Calculated properties

Within LDA, Sc2InN3 (P-3m1) is found to have an average volume per atom of 11.4 Å³ per atom.